Calculated properties

zinc-blende ZnS (F-43m), In migration by the vacancy mechanism, path: the lowest for long-range travel, on Zn's site, paired with a vacancy of Zn, charge -1 by r2SCAN (remark: a rival form or path lies close; not checked against measurements) -> migration volume (positive if pressure raises the barrier) 2.7 Å³, slope of the migration barrier with tensile biaxial strain in the (001) plane (minimum over orientations) -41 meV/%, slope of the migration barrier with tensile biaxial strain in the (001) plane (maximum over orientations) 50 meV/%, slope of the migration barrier with tensile strain under uniaxial stress along [110] (minimum over orientations) -22 meV/%, slope of the migration barrier with tensile strain under uniaxial stress along [110] (maximum over orientations) 46 meV/%
the gas-phase ligand exchange Ti(CH3)Cl3 + SiH(CH3)3 → TiHCl3 + Si(CH3)4 by ωB97X-D3(BJ) -> Ti-H distance (new bond in the first product) 1.65 Å, Ti-H Mayer bond order (new bond in the first product) 0.97, Hirshfeld charge on the Ti in the first product 0.44 e, Si-C distance (new bond in the second product) 1.88 Å, Si-C Mayer bond order (new bond in the second product) 1.12, Hirshfeld charge on the Si in the second product 0.39 e
amorphous In-Ga oxide (In:Ga = 2:1), Ga atom (bonded to 4 O at 1.79 to 1.89 Å), defect-free, quenched sample 3 by r2SCAN (remark: such values missed their lab check; a learned potential made the glass) -> quadrupole coupling C_Q of ⁷¹Ga -22.5 MHz, field-gradient asymmetry η 0.47
amorphous Ga-Zn mixed oxide with a molar Ga-to-Zn ratio of 1:5, Zn atom (neighbours O at 1.95, 2.05, 2.12 and 2.42 Å; H at 1.74 Å; nearest metal Ga at 2.96 Å; 1.74 Å from the defect) at an O vacancy with one H 2.3 Å away (charge -1; as H on metal; the missing O was bonded to 2 Ga and 1 Zn; the metals nearest to the vacant site are Ga at 1.6 Å, Ga at 1.8 Å, Zn at 2.5 Å, Zn at 2.9 Å and Zn at 3.3 Å) by HSE06 on r2SCAN geometries (remark: such values missed their lab check; a learned potential made the glass; metals trap two of the electrons, and in HSE06 such forms are almost never as stable as charge +1) -> quadrupole coupling C_Q of ⁶⁷Zn 39.5 MHz, field-gradient asymmetry η 0.32
Al(CH3)2Cl* → Al(CH3)Cl* + CH3* on Al-terminated Al3Ti(110) with 17.1 preadsorbed Al atoms/nm², surface cell area 1.4 nm² by rev-vdW-DF2 (remark: the barrier may be too high, as the path starts above the reactants' lowest state) -> Al-C distance in the transition state (breaking bond) 2.50 Å, magnitude of the transition state's imaginary frequency (rigid slab) 92 cm-1, net Bader charge on the adsorbate in the transition state -0.98 e, zero-point correction to the forward barrier -0.02 eV
RhSi (P213), free-standing 1.69 nm diameter [100] nanowire, 82 atoms per repeat, as Rh41Si41, 300 K, current along the wire, by projection on atomic spheres by r2SCAN (remark: partly reconstructed from the ideal cut) -> share of the ballistic conductance (on the undercoordinated atoms) 59.0 %
Al diffusion along the Σ5 (210)[001] symmetric tilt grain boundary in fcc Rh by r2SCAN (remark: this method missed its lab check) -> activation energy including any defect formation (along [001]) 1.74 eV, activation energy including any defect formation (along [1-20]) 2.24 eV, activation energy in the easiest direction minus the bulk's -1.73 eV, activation energy in the easiest direction minus the bulk's, plus the segregation energy -2.00 eV
baddeleyite (ZrO2), barium on the zirconium site (Ba_Zr), spin magnetic moments of 2 and 1 μB in charge states +2 and +1, respectively by HSE06 (remark: the same atoms are lower as another defect; such values missed their lab check) -> effective phonon energy (charge +2, along the +2/+1 configuration coordinate) 32 meV, relaxation energy (charge +1, from the geometry of charge +2) 1.44 eV, Huang Rhys factor (charge +1, from the geometry of charge +2) 35, effective phonon energy (charge +1, along the +2/+1 configuration coordinate) 37 meV
C-covered Ir(100) surface (atomic C adlayer), surface cell area 1.19 nm² by optB88-vdW//rev-vdW-DF2 (remark: the surface itself rearranges; lies above a mixture of thinner and denser layers in rev-vdW-DF2; may be far too high, as forms that rebuild the surface were set aside) -> mean formation energy per adsorbate (13.4 per nm², against CH4(g) and H2(g)) 1.85 eV
(101) face of alpha-cristobalite (SiO2) bearing 4.9 NH2 groups per square nanometer, O atom (in CHO; bonded to C, and to Si of the surface) of reacted CO (turned into CH2NO (with NH2 from the slab, on Si)), coverage 0.61 × 10¹⁴ cm⁻² by PBEsol ΔSCF on r2SCAN+rVV10 geometries (remark: not checked against measurements; one of several forms of this termination; the surface is metastable, as it has a lower form; other products may be lower) -> core-level O 1s binding-energy shift (relative to O bonded to C in gaseous CO) -5.29 eV
bare Re(0001), reaction SiH2Cl2 → SiH2Cl* + Cl* (dissociative adsorption), 1.05 nm² cell by transition-state theory on rev-vdW-DF2//r2SCAN+rVV10 (remark: r2SCAN+rVV10 missed its lab check on barriers; a lower path may exist) -> log10 of the rate constant of crossing the barrier in s⁻¹ (from the adsorbed state, 100 °C) 8.7, log10 of the rate constant of crossing the barrier in s⁻¹ (from the adsorbed state, 200 °C) 9.6, log10 of the rate constant of crossing the barrier in s⁻¹ (from the adsorbed state, 300 °C) 10.2, log10 of the rate constant of crossing the barrier in s⁻¹ (from the adsorbed state, 400 °C) 10.7
bare monoclinic HfO2(001), Cl atom (bonded to 2 Hf of the surface) of reacted TaCl5 (split into Cl4Ta (on Hf and O) and Cl (on Hf)), coverage 0.95 per nm² by r2SCAN+rVV10 (remark: the surface is metastable, as it has a lower form; other products may be lower) -> shortest bond length Cl-Hf (to the surface) 2.56 Å, longest bond length Cl-Hf (to the surface) 2.80 Å, height above the adsorbate-free surface's top heavy atom 0.4 Å
monoclinic Ga2O3, gold on the gallium site (Au_Ga), octahedral Ga position, charge q = 0, defect density 1e20 cm⁻³, isotropic average by HSE06 (partly with r2SCAN force constants) + T-matrix and Boltzmann transport (remark: the same calculation in r2SCAN missed its lab check) -> lattice thermal conductivity at 300 K (with only the defect's mass change) 13.6 W/(m K), lattice thermal conductivity at 300 K (with only the defect's force-constant change) 14.9 W/(m K)
diffusion of the substitutional W–Rh-vacancy pair along the Σ3 (112)[1-10] STGB of CsCl-type RhAl by PBEsol (remark: not checked against measurements) -> segregation energy from the same defect in bulk RhAl (negative if bound) -0.70 eV
bulk AlAs (F-43m) in which 3.12% of the aluminum sites are occupied by cadmium (impurity density 6.8×10²⁰ cm⁻³), non-SOC calculation, ordered array of neutral impurities, host at its undoped r2SCAN lattice constants by LAK on r2SCAN geometries (remark: not checked against measurements) -> number of free holes per dopant 1
the first transition state in the aqueous cleavage of the Si-N bond of Si(NHSiH3)2(NH2)-NH2 (a cluster model of silicon nitride) by HF2⁻ with NH4⁺, 3 further explicit waters, etchant at 1 mol/L, its parts already together, associative path; at this point: Si-F forms by ωB97M-V/SMD//B3LYP-D4 -> Si-N Wiberg bond order (bond to the leaving group) 0.55, intrinsic atomic orbital charge on the central Si 1.74 e, intrinsic atomic orbital charge on the leaving N -0.78 e, Si-F Wiberg bond order (forming bond) 0.17
hexagonal GeO2, yttrium on the germanium site (Y_Ge), charge +1, spin 1, about C1 symmetry, nucleus: Y with 7 O at 2.01 to 2.87 Å, part of the defect, 3.27 Å from the atom with the most spin by r2SCAN on HSE06 geometries (remark: a lower, rearranged state exists; the ground state is unsure; the isotropic part lacks core polarization) -> isotropic ⁸⁹Y hyperfine coupling a 3.12 MHz, axial ⁸⁹Y hyperfine coupling b (A∥ = a + 2b) 0.09 MHz
lone Co adatom on the Ir-alloyed Mo(110) surface, with Ir in 25% of top-layer sites by transition-state theory on RPBE with r2SCAN+rVV10's prefactor (remark: not checked against measurements; the added element's arrangement is assumed) -> rate per path of hopping in the easiest direction (25 °C) 700 s⁻¹, rate per path of hopping in the easiest direction (100 °C) 68000 s⁻¹, rate per path of hopping in the easiest direction (250 °C) 1.2e+07 s⁻¹, rate per path of hopping in the easiest direction (400 °C) 2.2e+08 s⁻¹
the aqueous cleavage of the Si-O bond of Si(C6H5)(OH)2-OSiH3 (a cluster model of a low-k film or a silane's monolayer) by HF2⁻, 3 further explicit waters, etchant at 1 mol/L, associative path by PBE0-D3(BJ)/SMD//B3LYP-D4 (remark: this method missed its lab check; the change with temperature is unreliable) -> log10 of the Eyring rate per bond in s⁻¹ (80 °C, 1 mol/L of etchant) 3.8
oxidation of the Ge–Si bond in SiGe (modeled by the cluster Ge(SiH3)(OH)2-SiH3) by H2O2 combined with NH3 in aqueous solution, 3 extra explicit water molecules, etchant 1 M with components pre-complexed, non-lowest alternative, multi-step oxidation by r2SCAN-D4/SMD//B3LYP-D4 (remark: this method missed its lab check; ωB97M-V's barriers for Ge and SiGe are far above those from measured etch rates) -> Gibbs energy barrier at 25 °C (largest rise from the reactants or any minimum reached first) 32.5 kJ/mol
C (Fd-3m), B on C's site next to Mg on C's site, charge -1, C3v symmetry, local vibrational mode: the only one, 2-fold degenerate by HSE06 at r2SCAN's lattice -> harmonic wavenumber 1419 cm-1
GaN:Zn,Zr (8.33 and 8.33 cat%, respectively), layered hexagonal structure with the layers fixed flat, εxx = εyy = +2% referred to the wurtzite phase's (0001) plane, one SQS realization, Ga40Zn4Zr4N48 by r2SCAN+rVV10 -> effective coordination number of Ga 3.3, mean bond length of Ga 1.903 Å, effective coordination number of Zn 3.1, mean bond length of Zn 1.962 Å, effective coordination number of Zr 4.1, mean bond length of Zr 2.061 Å
PH3 adsorbed on amorphous Ta2O5 with 4.7 OH per nm², coverage 0.79 per nm², intact by rev-vdW-DF2//r2SCAN+rVV10 (remark: not checked against measurements; one small patch, and a learned potential made the glass; the surface is metastable, as it has a lower form) -> adsorption energy (negative if bound) -0.51 eV
In2O3 glass, reaction In-O + H2S → In-SH + H-O of one molecule with one In-O bond, for cleavage of one 2.12 Å bond selected for a low transition-state energy, where the attacked In has 6 O neighbors and the departing O has 3 In neighbors, with angles of 93° and 102° to the bond at that O by PBE0-D3(BJ) on r2SCAN+rVV10 geometries (remark: the same calculation in r2SCAN+rVV10 missed its lab check on reaction energies; a learned potential made the glass; other bonds change too; the search is unsure in glasses with a metal; the molecule falls apart with no barrier) -> reaction energy (from the free gas and the empty glass, negative if favourable) 0.66 eV
bare hexagonal La2O3(0001), recoil ejection of O from the surface, T = 0 K, cell area A = 1.20 nm², outward recoil ⊥ surface, outermost O bound to 3 substrate La atoms by RPBE on r2SCAN geometries (remark: not checked against measurements; may be of another electronic state than r2SCAN's) -> frozen-atom removal energy (to take neutral O far away with every atom frozen) 9.39 eV
diamond cubic Si (Fd-3m), Te on Si's site next to interstitial C, net spin 1 μB at charge +1 and 0 μB at charge 0 by r2SCAN (remark: such barriers missed their lab check, and real ones can be far lower) -> classical capture barrier from the configuration-coordinate curves (electron capture at charge +1) 0.72 eV, Marcus capture barrier (electron capture at charge +1) 0.36 eV, Marcus capture barrier (hole capture at charge 0) 0.24 eV
4H-SiC, pair made of vanadium on the silicon site and the carbon self-interstitial, lowest-energy configuration for each charge state by HSE06 (remark: not checked against measurements) -> change in formation energy at a hydrostatic volume change of -1.5% (charge -1, Fermi level at the valence band top) 302 meV, change in formation energy at a hydrostatic volume change of +1.5% (charge -1, Fermi level at the valence band top) -295 meV, change in formation energy at -2% biaxial strain in the (001) plane (charge -1, Fermi level at the valence band top) 279 meV, change in formation energy at +2% biaxial strain in the (001) plane (charge -1, Fermi level at the valence band top) -483 meV, change in formation energy at -1% strain under uniaxial stress along [100] in the most favourable orientation (charge -1, Fermi level at the valence band top) 1 meV, change in formation energy at +1% strain under uniaxial stress along [100] in the most favourable orientation (charge -1, Fermi level at the valence band top) -116 meV
a shorted capacitor of polar (Pca21) Hf0.5Zr0.5O2 (111) between Rh(111) electrodes, 6 cation planes thick, ordered alloy, fcc Rh strained to fit the film, abrupt single-domain model, polarization counted from cubic fluorite, with 1/2 O added and 1/2 H added for each outermost cation at its top interface, polarized away from the top interface, at the interface that the polarization points away from by r2SCAN+rVV10 (remark: not checked against measurements) -> greatest height of the film's O beyond its outermost cations 2.23 Å
ordered ZnSe0.25S0.75 (P-43m), tungsten interstitial (W_i), alloy with ordered site occupancies by HSE06 (remark: a lower state may be missing; spin-orbit coupling matters here, and is left out; less sure for a partly filled d or f shell; the host's gap may be too narrow; this method missed its lab check) -> transition level above valence band (+3/+2) 1.00 eV, transition level below conduction band (+3/+2) 2.03 eV, transition level above valence band (+2/+1) 1.80 eV, transition level below conduction band (+2/+1) 1.24 eV
ZrC (Fm-3m), gold diffusion by exchange with a vacancy, on the C sublattice, in a pair with one C vacancy by PBEsol on r2SCAN geometries (remark: not checked against measurements; activation energies built on it missed their lab check) -> migration barrier (in all three dimensions) 3.38 eV, top of the highest hop in which the guest moves (above the lowest guest-vacancy pair) 2.27 eV
gaseous Si(CH2tBu)Cl3, name: trichloro(neopentyl)silane by G0W0@ωB97X-D3(BJ)//ωB97X-D3(BJ) -> binding energy of occupied level 13 (counted from the highest, with levels of like energy grouped) 15.5 eV, binding energy of occupied level 14 (counted from the highest, with levels of like energy grouped) 15.9 eV, binding energy of occupied level 15 (counted from the highest, with levels of like energy grouped) 17.4 eV, binding energy of occupied level 16 (counted from the highest, with levels of like energy grouped) 18.5 eV
MgZn7Se8 (F-43m), interstitial Au, an ordered alloy by r2SCAN (remark: the spin is unsure; a lower state may be missing) -> unpaired electrons (charge +1) 0.0, unpaired electrons (charge 0) 1, unpaired electrons (charge -1) 0.0, local moment on the Au atom (charge 0, in its PAW sphere) 0.17 μB